First-principles data

Formula; Method; Result
orthorhombic TiGe2(010)/tetragonal AuI(001); r²SCAN+rVV10; "shortest distance across 3.05 Å; interface dipole 0.28 eV"
Pm-3m Fe4N(100) on Cmc21 Bi2GeO5(100); r²SCAN+rVV10; "shortest distance across 1.84 Å; interface dipole -1.66 eV"
R-3m PtCoO2(0001) on P-4m2 InGaSb2(100) [zincblende (110)]; r²SCAN+rVV10; "shortest distance across 2.30 Å; interface dipole 0.77 eV"
orthorhombic TiSi(001)/trigonal SnS2(0001); r²SCAN+rVV10; "shortest distance across 2.17 Å; interface dipole -1.48 eV"
tetragonal Mn2Au(001)/tetragonal AgTcO4(001); r²SCAN+rVV10; "shortest distance across 1.79 Å; interface dipole -1.61 eV"
cubic CoGa(110)/β-Mg2V2O7(001); r²SCAN+rVV10; "shortest distance across 1.98 Å; interface dipole 0.51 eV"
cubic LaPt2(100)/tetragonal AlInAs2(100) [zincblende (110)]; r²SCAN+rVV10; "shortest distance across 2.45 Å; interface dipole -2.18 eV"
monoclinic Ni3Sn4(100)/α-SnWO4(100); r²SCAN+rVV10; "shortest distance across 1.92 Å; interface dipole -0.56 eV"
CsCl-type PrHg(100)/orthorhombic GeS(001); r²SCAN+rVV10; "shortest distance across 2.79 Å; interface dipole -1.07 eV"
Fd-3m C(111) on Fm-3m CeO2(111); r²SCAN+rVV10; shortest distance across 1.42 Å
tetragonal Ba2Nb5O9(001)/orthorhombic ScAlN2(110) [wurtzite (10-10)]; r²SCAN+rVV10; "shortest distance across 1.91 Å; interface dipole 0.61 eV"
hcp Er(10-10)/SiO2(001) [P4_12_12]; r²SCAN+rVV10; "shortest distance across 2.16 Å; interface dipole -2.35 eV"
marcasite-type NiSb2(010)/tetragonal Sr2ZnN2(001); r²SCAN+rVV10; "shortest distance across 2.12 Å; interface dipole 3.37 eV"
I4/mmm ZrAl3(001) on Fd-3m Co3O4(100); r²SCAN+rVV10; "shortest distance across 1.85 Å; interface dipole -1.21 eV"
hexagonal La(0001)/rhombohedral LiTaO3(11-20); r²SCAN+rVV10; "shortest distance across 2.33 Å; interface dipole -0.92 eV"
cubic Fe(111)/cubic CaF2(111); r²SCAN+rVV10; "shortest distance across 2.04 Å; interface dipole 0.76 eV"
P42/n Nb3Si(100) on P63/mmc Na3Sb(10-11); r²SCAN+rVV10; "shortest distance across 2.75 Å; interface dipole 1.87 eV"
hexagonal NbB2(10-11)/tetragonal CuGaTe2(110); r²SCAN+rVV10; "shortest distance across 2.12 Å; interface dipole -0.12 eV"
tetragonal TiAl(001)/tetragonal InPS4(100); r²SCAN+rVV10; "shortest distance across 2.35 Å; interface dipole -0.74 eV"
β′-TaRu(101)/trirutile ZnSb2O6(100); r²SCAN+rVV10; "shortest distance across 2.01 Å; interface dipole -1.40 eV"
orthorhombic ZrGe2(021)/tetragonal LaOF(100); r²SCAN+rVV10; "shortest distance across 1.92 Å; interface dipole 2.06 eV"
Im-3m W(111) on R-3m YOF(0001); r²SCAN+rVV10; "shortest distance across 2.28 Å; interface dipole 1.33 eV"
orthorhombic V2C(111)/rock-salt MgO(100); r²SCAN+rVV10; "shortest distance across 1.94 Å; interface dipole 1.82 eV"
trigonal TiSe2(0001)/cubic CaTe(100); r²SCAN+rVV10; "shortest distance across 3.33 Å; interface dipole 0.84 eV"